With OFR2, we obtain for MgIr2Sn2 in P-3m1 a formation enthalpy of -0.34 eV atom⁻¹.
With PBEsol, we obtain for BaPt2P4 in Immm a formation enthalpy of -0.76 eV atom⁻¹.
Measurements on GaAs (F-43m) find a formation enthalpy of -71 kJ/mol, or -0.368 eV/atom (298 K). Calculations on SC16 GaAs in Pa-3, #205 with HSE06 (remark: doubtful: it includes the strain energy of another functional's geometry) yield a formation enthalpy of -0.30 eV atom⁻¹.
With MACE-MPA-0 (machine-learned potential), we obtain for Cu2MnSbS4 in I-42m, #121 a formation enthalpy of -0.31 eV atom⁻¹.
With PET-OMat-S (machine-learned potential), we obtain for Ba4MgTe5 in R-3m, #166 a formation enthalpy of -1.55 eV atom⁻¹.
Calculations on Co2PtPdSi2 in P4mm, #99 with PBEsol yield a formation enthalpy of -0.61 eV atom⁻¹.
Calculations on ordered Zr1.75Ti0.25N in Imm2, #44 with r2SCAN yield a formation enthalpy of -1.37 eV atom⁻¹.
With MACE-MPA-0 (machine-learned potential), we obtain for ordered Ta1.5Nb1.5Pt in Pmm2, #25 a formation enthalpy of -0.42 eV atom⁻¹.
With PET-OMat-S (machine-learned potential), we obtain for ordered Sc0.5Al0.5N in Pmm2, #25 a formation enthalpy of -1.51 eV atom⁻¹.
Calculations on CsLiAg2Br4 in I222, #23 with HSE06 yield a formation enthalpy of -1.20 eV atom⁻¹.
Calculations on LuInSb2O8 in Cm with PBEsol yield a formation enthalpy of -1.87 eV atom⁻¹.
Calculations on HfSnS2Te2 in P3m1 with MS-B86bl (remark: doubtful: it includes the strain energy of another functional's geometry) yield a formation enthalpy of -0.63 eV atom⁻¹.